Simulation summary

Calculations on Zn₆Au₅Ag (Immm, orthorhombic) with r2SCAN yield a minimum gold–zinc bond distance d_min of 2.68 Å and a minimum silver–zinc bond distance d_min of 2.76 Å.

With r2SCAN, we obtain for WYB₃ (P2₁/m, monoclinic) an Y 4d partial density of states at the Fermi level per eV per Y atom of 0.29, a W 5d partial density of states at the Fermi level per eV per W atom of 0.52 and a B 2p partial density of states at the Fermi level per eV per B atom of 0.073.

With r2SCAN shifted to the HSE06 gap, we obtain for YCuF5 (C2/c) a refractive index extrapolated to infinite wavelength of 1.45, an electronic contribution to the dielectric constant of 2.11, a n at 589 nm of 1.46, a Δn(λ → ∞) of 0.042, an optical anisotropy Δn (589 nm) of 0.046 and a νd of 79.

With r2SCAN+rVV10, we obtain for Na₅ICl₄ (I4/m, tetragonal) a mean atomic volume of 24.0 Å3/atom.

Calculations on SnPd₄Ca₂Sb₃ (P-4m2, tetragonal) with r2SCAN yield a plasma energy of 4.77 eV, a √⟨v_F²⟩ of 6.48 ×10⁵ m/s, a λ × ρ0 of 14.5 ×10⁻¹⁶ Ω m², a minimum plasma energy ħω_p of 4.42 eV, a largest principal value of ωp of 4.94 eV and a ρλ along the most favorable axis of 13.4 ×10⁻¹⁶ Ω m².

With r2SCAN+U, we obtain for WScSr₂O₆ (P2₁/c, monoclinic) a net magnetization of 0.00 μ_B/atom.

With r2SCAN, we obtain for IrNi₂Ba (R-3m, rhombohedral) (remark: metallic, and in good metals electrons carry most of the heat) a Pugh's ratio B/G of 2.76, a speed of sound (longitudinal) of 3.96 km s⁻¹, a shear-wave speed cs of 1.96 km s⁻¹, a mean sound velocity vm of 2.20 km s⁻¹, a Debye temperature of 238 K and a minimum lattice thermal conductivity κ_min of 0.58 W/m-K.

Calculations on Y3GeSe2 (P-3m1) with r2SCAN yield an average partial charge on yttrium by Bader partitioning of 1.74 e, an average partial charge on germanium by Bader partitioning of -2.11 e and an average partial charge on selenium by Bader partitioning of -1.56 e.